formula & method & minimum adsorbate–surface Al–Cu distance [angstrom] & Al–N bond length in the adsorbate [angstrom] & largest C-N bond length inside the adsorbate [angstrom] \\
\hline
Al(N(CH3)3) adsorbed on Cu(111) & rev-vdW-DF2 & 2.33 & 2.06 & 1.49 \\